Simulation summary

binary-encounter-Bethe (BEB) theory on G0W0 levels//ωB97X-D3(BJ) run on gaseous W(OMe)4, name: tetramethoxotungsten (remark: not checked against measurements) finished: peak electron-impact total ionization cross section (TICS) = 26.0 Å², incident electron energy at maximum ionization cross section = 78 eV
binary-encounter-Bethe (BEB) theory on G0W0 levels//ωB97X-D3(BJ) run on gaseous ZnEt(SH), name: ethyl(sulfanyl)zinc (remark: this method missed its lab check) finished: peak electron-impact total ionization cross section (TICS) = 13.4 Å²
binary-encounter-Bethe (BEB) theory on G0W0 levels//ωB97X-D3(BJ) run on gaseous CoCp(C2H4)2, name: (cyclopentadienyl)bis(ethylene)cobalt (remark: not checked against measurements) finished: peak electron-impact total ionization cross section (TICS) = 28.5 Å², incident electron energy at maximum ionization cross section = 78 eV
binary-encounter-Bethe (BEB) theory on Hartree-Fock orbitals with an ωB97M-V threshold run on gaseous GaOCl, name: chlorooxogallium (remark: this method missed its lab check) finished: peak electron-impact total ionization cross section (TICS) = 7.42 Å²